First-principles data

crystal	symmetry	functional	result
Ge1 In1 La2 Rb1 Te2	P6₃/mmc	r2SCAN+rVV10	density 5.57 g/cm³; energy above competing phases 128 meV/atom; cohesive energy 4.20 eV/atom; states at Fermi level 0.42 per eV per atom
Hg3(HF)2(OH)3F3	P21	r2SCAN+rVV10	density 6.85 g/cm³; energy above competing phases 35 meV/atom; cohesive energy 2.97 eV/atom
C4 Cr4 U1	I4/m	DFT-r2SCAN	density 8.39 g/cm³; cohesive energy 5.68 eV/atom; states at Fermi level 0.372 per eV per atom
Hf2 K1 N6 Sc3	P3̄m1	DFT-r2SCAN	density 6.76 g/cm³; energy above competing phases -1 meV/atom; cohesive energy 6.43 eV/atom
Be2 Rb2 Te4 Zn1	Ibam	r2SCAN+rVV10	density 4.73 g/cm³; energy above competing phases 24 meV/atom; cohesive energy 3.11 eV/atom
Co1 Mn1 O6 Sb1 Sc1	R3	DFT-r2SCAN	density 5.54 g/cm³; energy above competing phases 63 meV/atom; cohesive energy 5.30 eV/atom
LaYGe2O7	Imma	DFT-r2SCAN	density 6.26 g/cm³; energy above competing phases 67 meV/atom; cohesive energy 6.01 eV/atom
Cs1 N2 Ta1	I4̄2d	r2SCAN+rVV10	density 6.79 g/cm³; energy above competing phases -255 meV/atom; cohesive energy 5.85 eV/atom